Crystal & Symmetry & Functional & Result \\
\hline
Ta5As4 & I4/m & r2SCAN meta-GGA & V_zz at the As nucleus 6.98 ×10²¹ V/m²; EFG asymmetry parameter η at the As site 0.80; As quadrupolar coupling magnitude 52.5 MHz; As NQR frequency ν_NQR (highest line) 28.9 MHz \\
cubic InGa₂Sn₃ & Pn3̄m, no. 224 & r2SCAN meta-GGA & V_zz at the In nucleus 0.00 ×10²¹ V/m²; V_zz at the Ga nucleus -0.08 ×10²¹ V/m²; EFG asymmetry parameter η at the Ga site 0.00; Ga quadrupolar coupling magnitude 0.329 MHz; Ga NQR frequency ν_NQR (highest line) 0.165 MHz \\
monoclinic In₅Ga₄Sn & Cm, no. 8 & r2SCAN meta-GGA & V_zz at the Sn nucleus -11.6 ×10²¹ V/m²; EFG asymmetry parameter η at the Sn site 0.88 \\
monoclinic BaBiAs & C2/m, no. 12 & r²SCAN+rVV10 & V_zz at the Ba nucleus -5.43 ×10²¹ V/m²; EFG asymmetry parameter η at the Ba site 0.52; Ba quadrupolar coupling magnitude 31.0 MHz; Ba NQR frequency ν_NQR (highest line) 16.2 MHz; V_zz at the Bi nucleus -47.8 ×10²¹ V/m²; EFG asymmetry parameter η at the Bi site 0.71 \\